Cd-site-doped CdTe (F-43m) with 4.5×10²⁰ Na atoms per cm³ (3.12% of that sublattice), periodic array of neutral dopants, at the undoped r2SCAN+rVV10 lattice, no spin-orbit coupling by r²SCAN (remark: the same calculation in HSE06 missed its lab check) → computed band gap change of the undoped host at the same hole concentration in a jellium background 0.014 eV, optical gap widening in a charged cell of the undoped host with as many holes and a uniform negative background 0.261 eV, hole optical mass in the jellium-doped pure host at equal carrier density 0.617 m_0, unscreened free-carrier plasma energy of the dopant-free host under p-type jellium doping to the same carrier concentration 1.00 eV
GaN:Hf (P63mc, [Hf] = 1.2×10²¹ cm⁻³, 2.78% of Ga sites), periodic array of neutral dopants, at the undoped r2SCAN lattice, no spin-orbit coupling by HSE06 on r2SCAN geometries (remark: this method missed its lab check) → computed carrier-induced bandgap shift at matched electron density (undoped host, uniform neutralising background) -0.132 eV, absorption-edge blueshift for the pristine host with as many added electrons and a uniform compensating background 1.437 eV, electron optical effective mass (undoped host, same electron concentration, jellium background) 0.436 m_0, unscreened ħω_p (undoped host, same electron count, jellium background) 1.96 eV